DFT results

formula; space group; method; cohesive energy in the random-phase approximation [eV/atom]
ordered Hf0.2Zr0.8N; I4/m; the RPA on formation and cohesion (on r2SCAN's orbitals); 7.23
irarsite (IrAsS); P2_13; the RPA on formation and cohesion (on r2SCAN's orbitals); 4.95
B20 cobalt monogermanide; P2_13; the RPA on formation and cohesion (on r2SCAN's orbitals); 4.18
Hf2Zr2O; P4/mmm; the RPA on formation and cohesion (on r2SCAN's orbitals); 6.54
Zr6N; P-31m; the RPA on formation and cohesion (on r2SCAN's orbitals); 6.31
Hf3InN; Cmcm; the RPA on formation and cohesion (on r2SCAN's orbitals); 6.10
Ti2ZnN MAX phase; -; the RPA on formation and cohesion (on r2SCAN's orbitals); 4.80
NiAs-type titanium monoantimonide; -; the RPA on formation and cohesion (on r2SCAN's orbitals); 4.22
Ir2MnGa; Fm-3m; the RPA on formation and cohesion (on r2SCAN's orbitals); 5.38
ordered Zr0.25Ti0.75N; Cmmm; the RPA on formation and cohesion (on r2SCAN's orbitals); 6.60
CoGaSn; F-43m; the RPA on formation and cohesion (on r2SCAN's orbitals); 3.54